First-principles data

## wurtzite GaN, Gd-on-Ga substitution (Gd(Ga)), neutral defects at 1e20 cm⁻³
HSE06 (partly with r2SCAN force constants) + T-matrix and Boltzmann transport results
remark: the same calculation in r2SCAN missed its lab check; from a small supercell, whose images affect the defect strongly
mean phonon-defect scattering rate (1 THz): 0.31 ns⁻¹
mean phonon-defect scattering rate (1.5 THz): 2.3 ns⁻¹
mean phonon-defect scattering rate (2 THz): 17 ns⁻¹
mean phonon-defect scattering rate (3 THz): 230 ns⁻¹
mean phonon-defect scattering rate (4 THz): 63 ns⁻¹
mean phonon-defect scattering rate (6 THz): 41 ns⁻¹